First-principles data

gas-phase reaction CH2C(OH)CHCO → CH2C(CH)OH + CO / a collision-limit estimate on ωB97M-V//PBE0-D3(BJ) with Lindemann falloff (remark: not checked against measurements; a species has a lower, rearranged form; the products need a change of spin) / common logarithm of an upper bound to k in s⁻¹ at 300 °C, N₂ bath gas at 100 Pa -7.8
N_O in a-InGaZnO₄, Fermi level at the conduction band edge, reference states ½N₂ and ½O₂, oxygen site with original nearest neighbors Zn (1.91 Å) and In (2.09, 2.18, 2.27 Å) / HSE06 (relaxed in HSE06) (remark: a learned potential made the glass; not checked against measurements, and a related check on crystals missed; one site in one model) / formation energy of the defect in the +1 charge state 6.62 eV / formation energy of the defect in the 0 charge state 4.85 eV / formation energy of the defect in the -1 charge state 3.60 eV
amorphous In-Ga-Zn oxide (In:Ga:Zn = 2:2:1), O atom (bonded to 2 In and 2 Zn at 1.96 to 2.23 Å), defect-free, quenched sample 5 / r²SCAN (remark: such values missed their lab check; a learned potential made the glass) / C_Q(¹⁷O) -1.98 MHz / quadrupolar asymmetry parameter η_Q 0.69
the gas-phase reaction SiCl(CH3)3 + Si(OCH3)(OSiH3)3 → Si(CH3)3(OSi(OSiH3)3) + CH3Cl, second reactant: a molecular model of a methoxy group; surface modeled: silica / ωB97M-V//ωB97X-D3(BJ) / Eckart tunnelling correction κ for the highest-energy TS at 100 °C 1.2 / Eckart tunnelling correction κ for the highest-energy TS at 200 °C 1.1 / Eckart tunnelling correction κ for the highest-energy TS at 300 °C 1.1 / Eckart tunnelling correction κ for the highest-energy TS at 400 °C 1.1